Computed values

With r²SCAN, we obtain for Al2P7Sc5 in C2/m, No. 12 (+1% biaxial strain in the (010) plane) an a of 11.91 angstrom, a cell length b of 5.251 angstrom, a c of 8.340 angstrom, a volumetric mass density of 3.182 g/cc, an average distance from each atom to its closest neighbor of 2.577 angstrom and a shortest P–neighbor distance in the first coordination shell of 2.504 angstrom.
Calculations on Ta4S3Se5 in Pm (+0.5% biaxial strain in the (001) plane) with PBE+D3(BJ) yield an a of 5.881 angstrom, a cell length b of 3.393 angstrom, a c of 12.50 angstrom, a volumetric mass density of 8.092 g/cc, an average distance from each atom to its closest neighbor of 2.519 angstrom and a shortest S–neighbor distance in the first coordination shell of 2.455 angstrom.
Calculations on Ba2O9SrTi3 in Cmmm, No. 65 with GGA-PBE yield an a of 5.649 angstrom, a cell length b of 16.93 angstrom, a c of 3.991 angstrom, a volumetric mass density of 5.654 g/cc, an average distance from each atom to its closest neighbor of 2.154 angstrom and a shortest Ba–neighbor distance in the first coordination shell of 2.821 angstrom.
With GGA-PBEsol, we obtain for Sr3ZrTiRuO9 in P3m1 (-1.6% uniaxial strain along [0001]) an a of 5.638 angstrom, a c of 6.780 angstrom, a volumetric mass density of 5.757 g/cc, an average distance from each atom to its closest neighbor of 2.113 angstrom, a shortest Ru–neighbor distance in the first coordination shell of 1.944 angstrom and a longest center-to-vertex distance in the Ru coordination polyhedron of 1.966 angstrom.
With GGA-PBEsol, we obtain for CoNbRu in Imma, No. 74 an a of 4.790 angstrom, a cell length b of 4.981 angstrom, a c of 6.899 angstrom, a volumetric mass density of 10.21 g/cc, an average distance from each atom to its closest neighbor of 2.554 angstrom and a shortest Co–neighbor distance in the first coordination shell of 2.395 angstrom.
With PBE+D3(BJ), we obtain for GaB3N3P in Cm an a of 13.84 angstrom, a cell length b of 2.803 angstrom, a c of 5.043 angstrom, a volumetric mass density of 3.185 g/cc, an average distance from each atom to its closest neighbor of 1.552 angstrom and a ∠(a, c) of the conventional cell of 111.0 degrees.
Calculations on Co12NbTi3 in Cmmm, No. 65 (-2.25% biaxial strain in the (010) plane) with GGA-PBEsol yield an a of 6.914 angstrom, a cell length b of 10.17 angstrom, a c of 4.889 angstrom, a volumetric mass density of 9.114 g/cc, an average distance from each atom to its closest neighbor of 2.436 angstrom and a shortest Co–neighbor distance in the first coordination shell of 2.428 angstrom.
Calculations on Ru2TaTi in P4/mmm, No. 123 (-2% biaxial strain in the (110) plane) with GGA-PBEsol yield an a of 3.069 angstrom, a c of 6.174 angstrom, a volumetric mass density of 12.32 g/cc, an average distance from each atom to its closest neighbor of 2.608 angstrom, a shortest Ti–neighbor distance in the first coordination shell of 2.591 angstrom and a longest center-to-vertex distance in the Ti coordination polyhedron of 2.667 angstrom.